According to DFT-PBEsol, Mg6CdHgZn4O12 in P1, #1 has an energy relative to the composition-weighted average of Mg3CdZn2O6 and Mg3HgZn2O6 in their P1 forms of -0.423 meV/atom.